First-principles data

With r2SCAN+rVV10, we obtain for orthorhombic LaInSnBi (space group Pmmm, #47) an E$_{F}$-referenced center of mass of the occupied Bi 6s partial DOS of -11.04 eV, a number of 6p electrons per bismuth atom in filled states of 3.1 and an E$_{F}$-referenced center of mass of the occupied Bi 6p partial DOS of -2.84 eV.
Calculations on tetragonal La$_{2}$Pd$_{3}$GaAs$_{4}$ (space group P$\bar{4}$m2, #115) with r2SCAN yield an E$_{F}$-referenced center of mass of the occupied As 4p partial DOS of -3.97 eV.
Calculations on orthorhombic ordered SnAs$_{0.5}$P$_{0.5}$ (space group Amm2, #38) with r2SCAN yield an E$_{F}$-referenced center of mass of the occupied As 4p partial DOS of -3.52 eV, a number of 3p electrons per phosphorus atom in filled states of 3.7 and an E$_{F}$-referenced center of mass of the occupied P 3p partial DOS of -3.40 eV.
With r2SCAN+rVV10, we obtain for rhombohedral ZnIn$_{2}$Bi (space group R3m, #160) an E$_{F}$-referenced center of mass of the occupied Bi 6s partial DOS of -10.79 eV, a number of 6p electrons per bismuth atom in filled states of 3.2 and an E$_{F}$-referenced center of mass of the occupied Bi 6p partial DOS of -2.75 eV.
With r2SCAN, we obtain for Zr3GeC2 (space group P63/mmc) an E$_{F}$-referenced center of mass of the occupied C 2p partial DOS of -3.21 eV.
Calculations on LaNi6As4 (space group P-6m2) with r2SCAN yield an E$_{F}$-referenced center of mass of the occupied As 4s partial DOS of -12.22 eV, a number of 4p electrons per arsenic atom in filled states of 3.7 and an E$_{F}$-referenced center of mass of the occupied As 4p partial DOS of -4.82 eV.
Calculations on monoclinic BaHfZnAs$_{3}$ (space group P2$_{1}$/m, #11) with r2SCAN+rVV10 yield an E$_{F}$-referenced center of mass of the occupied As 4s partial DOS of -10.18 eV, a number of 4p electrons per arsenic atom in filled states of 4.2 and an E$_{F}$-referenced center of mass of the occupied As 4p partial DOS of -2.02 eV.
Calculations on cubic Pd$_{4}$SnSe$_{8}$ (space group F$\bar{4}$3m, #216) with r2SCAN yield an E$_{F}$-referenced center of mass of the occupied Se 4p partial DOS of -3.54 eV.